DFT results

1. 4H-SiC, interstitial fluorine adjacent to substitutional nitrogen on the carbon site (F_{i}–N_{C}), 4H polytype, charge +1, spin 1/2, on the quasi-cubic site of C, about Cs symmetry, nucleus: C with 4 Si at 1.88 to 1.92 Å, 3.12 Å from the atom with the most spin, mean of 2 alike: r2SCAN on HSE06 geometries (remark: this charge is never the stable one) site spin magnetisation (Voronoi-cell integration) 0.012 electrons
2. HfSiO4 (space group I41/amd), interstitial Mg, with the pure elements as reservoirs: HSE06 (remark: a lower state may be missing; not checked against measurements) defect formation energy at mid-gap 0.59 eV, q minimizing the formation energy E_f(q) at E_F = E_g/2 above the VBM 2 e, ΔE_f(q = +2) with the Fermi energy at the VBM -6.62 eV, ΔE_f(q = 0) with the Fermi energy at the VBM 4.12 eV
3. a-In-Ga-O (cation ratio In:Ga = 2:1), O atom (bonded to 3 In and 1 Ga; 3.93 Å from the defect) at an O vacancy holding one H (charge +1; as H on metal; the missing O was bonded to 2 In and 1 Ga; nearest metals Ga at 1.9 Å, In at 2.0 Å, In at 2.1 Å, Ga at 3.4 Å and In at 3.6 Å): r²SCAN (remark: such values missed their lab check; a learned potential made the glass) ¹⁷O quadrupole coupling constant (C_Q) 3.02 MHz, η (EFG) 0.63
4. gas-phase dissociation ZnMe(OCH2CF3) → ZnMe + OCH2CF3: B2GP-PLYP-D3(BJ)//ωB97X-D3(BJ) (remark: not checked against measurements) bond dissociation energy (BDE) at 0 K 4.03 eV
5. splitting of an adsorbed C2H4 molecule into 2 CH2 adspecies on Rh(111): RPBE//rev-vdW-DF2 activation energy (E_a) relative to the adsorbed reactant state 1.39 eV, transition-state energy referenced to the vapour-phase reactant 0.88 eV
6. gas-phase reaction CoCp(CO)2 → Co(CO)2 + Cp: RPBE//PBE0-D3(BJ) (remark: not checked against measurements) molar reaction enthalpy at 298 K 310.8 kJ mol⁻¹
7. bare Ta(110), ordered monolayer of the phosphonic acid C10H6F17O3P (R-PO(OH)2 → RPO3H* + ½ H2, R = 1H,1H,2H,2H-perfluorodecyl), 3.26 molecules per nm², 1 per cell: optB88-vdW on rev-vdW-DF2 geometries (remark: not checked against measurements) grafting energy per molecule from the vapour onto the ungrafted surface (favourable when negative) -4.06 eV
8. AlH(CH3)I adsorbed on Al/Sc-terminated Al3Sc(111): detailed balance with unit sticking on optB88-vdW//rev-vdW-DF2 (remark: the same calculation in rev-vdW-DF2 missed its lab check on binding energies; some starts fell apart, so it may be short-lived) log10 of the thermal desorption rate constant k_des in s⁻¹ at 200 °C -2.3, log10 of the thermal desorption rate constant k_des in s⁻¹ at 300 °C 1.1, log10 of the thermal desorption rate constant k_des in s⁻¹ at 400 °C 3.4
9. orthorhombic Hf0.5Zr0.5O2 between TiN(111) electrodes with 5.6 more O per nm², Ti atom (bonded to 3 N at 2.06 to 2.08 Å and 3 O at 2.12 to 2.33 Å; in the electrode's outer plane that the polarization points away from) in a stack: r2SCAN ΔSCF (remark: atoms' shifts narrowly missed their lab check; one small model of the interface; the oxide has a head-to-head domain wall) E_B(Ti 2p3/2) relative to E_F, calibrated to one measured peak 455.11 eV, E_B(Ti 2p) − mean E_B(Ti 2p, electrode interior) -0.04 eV
10. planar-constrained layered hexagonal phase of AlN with yttrium occupying entire c-axis columns at a cation fraction of 25%, no applied stress or strain, modeled with an Al36Y12N48 cell: r²SCAN (remark: the same calculation in HSE06 missed its lab check) calculated VBM–CBM gap (counting any defect levels) 1.80 eV
11. L12 InMg3, monocrystalline with (111) top facet, current flow along [10-1], zero surface specularity: r2SCAN + a Boltzmann size-effect model (remark: not checked against measurements; its bulk resistivity comes from a calculation that missed its lab check) resistivity of a 5 nm wide square wire at 295 K 22.7 μΩ·cm, resistivity of a 10 nm wide square wire at 295 K 14.7 μΩ·cm, resistivity of a 20 nm wide square wire at 295 K 10.5 μΩ·cm
12. bare Ru(0001) versus amorphous Si2N2O with 1.7 NH2, 3.4 OH and 3.4 NH per nm², initial uptake of tricarbonyl(trimethylenemethane)ruthenium after the inhibitor aniline (100 Pa; a full layer wherever it stays), precursor at 10 Pa: transition-state theory on optB88-vdW//r2SCAN+rVV10 (no better than guessing on published processes) (remark: r2SCAN+rVV10 missed its lab check on sticking probabilities; first steps on ideal surfaces, not a film's selectivity; one patch of a glass that a learned potential made; the limits are for a further step that takes 1 s or no time; the slab has a lower form; this approach missed its lab check on selectivity; uptake on Ru(0001) may be too high) lower bound on the orders of magnitude by which uptake is faster on Ru(0001) than on Si2N2O at 150 °C 6.9, lower bound on the orders of magnitude by which uptake is faster on Ru(0001) than on Si2N2O at 250 °C 6.5, lower bound on the orders of magnitude by which uptake is faster on Ru(0001) than on Si2N2O at 350 °C 6.2, upper limit of log10 of the uptake rate on Ru(0001) over that on Si2N2O at 150 °C 10.9, upper limit of log10 of the uptake rate on Ru(0001) over that on Si2N2O at 250 °C 11.8, upper limit of log10 of the uptake rate on Ru(0001) over that on Si2N2O at 350 °C 10.5